Simulation summary

magnesium metagermanate (MgGeO$_3$) (No. 12), (100) facet, 16.0 Å thick film
functional: DFT-PBEsol
mean nearest-neighbour (NN) spacing: 1.873 Å
extent of the slab's atomic coordinates along the surface normal: 14.88 Å
separation of the closest pair of atoms: 1.757 Å

ZrHfN$_2$(11$\bar{2}$0) surface (No. 187), 7.9 Å thick film
functional: DFT-PBEsol
mean nearest-neighbour (NN) spacing: 2.156 Å
extent of the slab's atomic coordinates along the surface normal: 6.274 Å
separation of the closest pair of atoms: 2.063 Å

dimolybdenum carbide (Mo$_2$C) (No. 60), (010) facet, 9.1 Å thick film
functional: DFT-PBE
mean nearest-neighbour (NN) spacing: 2.081 Å
extent of the slab's atomic coordinates along the surface normal: 7.659 Å
separation of the closest pair of atoms: 2.032 Å

Zn$_2$Hg$_2$S$_3$Se(11$\bar{2}$0) surface (No. 156), 10.2 Å thick film
functional: DFT-PBE
mean nearest-neighbour (NN) spacing: 2.402 Å
extent of the slab's atomic coordinates along the surface normal: 8.825 Å
separation of the closest pair of atoms: 2.277 Å

CuAl (P4/mmm), (110) surface, 6.2 Å film
functional: DFT-PBE
mean nearest-neighbour (NN) spacing: 2.595 Å
extent of the slab's atomic coordinates along the surface normal: 4.130 Å
separation of the closest pair of atoms: 2.560 Å

MgNaAs(001) surface (No. 129), 21.6 Å thick film
functional: DFT-PBE
mean nearest-neighbour (NN) spacing: 2.833 Å
extent of the slab's atomic coordinates along the surface normal: 19.37 Å
separation of the closest pair of atoms: 2.705 Å

HfBaO$_2$(11$\bar{2}$0) surface (No. 160), 7.4 Å thick film
functional: DFT-PBE
mean nearest-neighbour (NN) spacing: 2.123 Å
extent of the slab's atomic coordinates along the surface normal: 6.568 Å
separation of the closest pair of atoms: 1.913 Å

WSTe (No. 164), two-dimensional (2D) nanosheet, 3 monolayers
functional: rev-vdW-DF2
mean nearest-neighbour (NN) spacing: 2.537 Å
height difference Δz between the highest and lowest atoms: 16.78 Å
avg. interlayer spacing: 6.686 Å